According to PBEsol, Al$_{3}$PtRu$_{2}$ (space group Cmmm) has a near-Fermi-level density of states (DOS, window half-width ≈ 0.2 eV) of 0.283 states/eV per atom, an isotropic shear modulus μ (Hill approximation) of 122.7 GPa, a modulus of elasticity (Hill average) of 310.1 GPa, a ν$_{VRH}$ of 0.263, a longitudinal sound velocity v$_{l}$ (polycrystalline) of 6.218 km/s and a transverse wave speed c$_{T}$ in a polycrystalline solid of 3.524 km/s.